formula; system; theory; remark; result
AlN(0001), with NH2 on three in four of the top Al atoms and NH3 on the rest; bis(cyclopentadienyl)dihydridomolybdenum adsorbed, 1.00 nm² cell, gas at 10 Pa; transition-state theory on r2SCAN+rVV10; "not checked against measurements; the polar slab has an unscreened field"; log10 θ_mol,eq (fractional, non-reactive) at 250 °C -7.1
fcc Cu(100) with one adsorbed Si atom per cell; 102 Å² surface cell; r2SCAN; -; d(Cu–Si), mean over bonds between added atoms and substrate 2.29 Å
silicon (100)-(2×1) with a single chlorine on each dimer atom; "etch step (*Ge)2SiCl2 + Cl2(g) → (*Ge)SiCl3 + *GeCl (Cl2 breaking the Si-Ge back bond; once the site has reacted with 1 Cl2; Ge in place of three of the site's Si neighbours), 1.18 nm² slab cell"; transition-state theory on r2SCAN+rVV10; "this method missed its lab check on barriers; a lower path may exist; includes the strain of a crowded layer"; "log10 of the rate per empty site in s⁻¹ for gas-phase reactant at 1 Torr crossing the barrier at 25 °C -5.1; log10 of the rate per empty site in s⁻¹ for gas-phase reactant at 1 Torr crossing the barrier at 250 °C -2.0; log10 of the rate per empty site in s⁻¹ for gas-phase reactant at 1 Torr crossing the barrier at 600 °C -0.1; common logarithm of the elementary-step rate constant in s⁻¹ at 25 °C, referenced to the adsorbed state 1.2; common logarithm of the elementary-step rate constant in s⁻¹ at 250 °C, referenced to the adsorbed state 5.7"
additional aluminum atom in an amorphous SiOCN matrix containing 11% hydrogen; charge q = +2, EF − E_VBM = Eg/2, mean of the per-cell minimum-energy sites; r2SCAN+rVV10 on r2SCAN geometries; "not checked against measurements; the glass is a bond-switching model; charge or spin leaves the guest in some cells"; "solution energy relative to bulk Al 2.65 eV; E_sol vs. isolated Al atom -1.09 eV"
amorphous In-Ga-O with In:Ga = 1:1; "O atom (of a hydroxyl; neighbours Ga at 1.90 Å (which has 4 O), In at 2.28 Å (6 O), In at 2.56 Å (7 O); H at 0.979 Å; 0.98 Å from the defect) at interstitial H (charge +1; as a hydroxyl; nearest metals Ga at 2.4 Å, In at 2.7 Å, Ga at 3.0 Å, Ga at 3.0 Å and In at 3.1 Å), convolved with a 1 eV broadening function, energies calibrated on the observed peak of ZnO"; LAK with a full core hole on r2SCAN geometries; "such values missed their lab check; a learned potential made the glass"; "photon energy at which the O K-edge absorption cross section first reaches 0.25 Mb 533.69 eV; center of gravity of the O K-edge absorption from 528 to 548 eV 539.37 eV; energy of the 1st of 3 peaks in the oxygen K-edge X-ray absorption spectrum 536.4 eV; energy of the 2nd of 3 maxima in the oxygen K-edge X-ray absorption spectrum 538.5 eV; position of the 3rd of 3 oxygen K-edge X-ray absorption peaks 542.1 eV"
isolated neutral Mg–Cl diatomic system; for the lowest-energy unrestricted determinant found; scalar-relativistic r2SCAN; -; "⟨S**2⟩ at r = 0.125 Å 0.75; ⟨S**2⟩ at r = 0.15 Å 0.75; ⟨S**2⟩ at r = 0.2 Å 0.75; ⟨S**2⟩ at r = 0.25 Å 0.75; ⟨S**2⟩ at r = 0.3 Å 3.75; ⟨S**2⟩ at r = 0.35 Å 3.76"
amorphous In-Ga-Zn-O (In:Ga:Zn = 3:1:2); 12 Ga atoms, quenched structure 6, no defects; r2SCAN; "such values missed their lab check; a learned potential made the glass"; "mean absolute ⁷¹Ga quadrupolar coupling constant C_Q over all sites 14.0 MHz; mean absolute value of C_Q (eQV_zz/h) for ⁷¹Ga in the 8 GaO4 units 17.0 MHz; mean absolute value of C_Q (eQV_zz/h) for ⁷¹Ga in the 4 GaO5 units 7.90 MHz"
perovskite (SrTiO₃)_4 cell with Y occupying 1 and Ta occupying 1 of the Ti positions; zero-stress geometry in P1, lowest-energy atomic arrangement found, axes chosen so that apc ≤ bpc ≤ cpc; LDA; the same calculation in PBEsol on the r2SCAN+rVV10 structure missed its lab check; "high-frequency dielectric constant along a 5.13; ion-clamped dielectric constant along b 5.00; ε∞ along c 5.01"